La2Rh4FeAs3 [P-4m2] | DFT (r2SCAN) | lowest optical phonon at the zone centre (negative if imaginary): 77.66 cm⁻¹
trigonal MoRe2Se4Te2 [P3m1] | hybrid DFT (HSE06) (remark: doubtful: it includes the strain energy of another functional's geometry) | energy of formation: -0.19 eV/atom